First-principles data

When rhombohedral RbTe2Se6 [R-3m, no. 166] is calculated with rev-vdW-DF2, the density of states within about 0.4 eV of the Fermi energy is 0.635 states/eV per atom.

When tetragonal Cu3Ba2O4Cl2 [I4/mmm, no. 139] (strained +0.75% in shear between [001] and [100]) is calculated with LDA, the density of states within about 0.4 eV of the Fermi energy is 0.286 states/eV per atom, the E(ε) − E(0) is 0.054 meV atom⁻¹ and the shear stress is 0.115 GPa.

We ran rev-vdW-DF2 on TiNb [I41/amd] and found that its density of states within about 0.4 eV of the Fermi energy is 1.615 states/eV per atom.

When brownmillerite Fe2Sr2O5 [Ima2, no. 46] (antiferromagnetic order between adjacent (100) planes) is calculated with PBEsol (remark: doubtful), the density of states within about 0.4 eV of the Fermi energy is 0.375 states/eV per atom and the spin polarisation near the Fermi level is 16.02 %.

We ran r²SCAN on Zr2CN [P4/mmm] (+1.2% shear strain between [110] and [001]) and found that its density of states within about 0.4 eV of the Fermi energy is 0.247 states/eV per atom, its E(ε) − E(0) is 0.989 meV atom⁻¹ and its shear stress is 1.990 GPa.

We ran r²SCAN on Ti2TaNbCo8 [R3m] and found that its density of states within about 0.4 eV of the Fermi energy is 1.294 states/eV per atom.

When orthorhombic WV [Cmmm, no. 65] is calculated with r²SCAN, the density of states within about 0.4 eV of the Fermi energy is 0.819 states/eV per atom.

When trigonal NbZr2Sr3O9 [P-3m1, no. 164] (+0.75% strain applied along the [11-20] axis) is calculated with PBEsol, the density of states within about 0.4 eV of the Fermi energy is 0.194 states/eV per atom.